Calculated properties

Cu(111) covered by one pseudomorphic Pd monolayer / r2SCAN+rVV10 (remark: the added element's arrangement is assumed) / workfunction: 5.2 eV
molybdenum disilicide, (110) facet, C11b structure, unreconstructed / r2SCAN+rVV10 on rescaled PBEsol geometries (remark: not checked against measurements) / workfunction: 4.2 eV
bare Mo(110) slab / RPBE on r2SCAN+rVV10 geometries / workfunction: 4.5 eV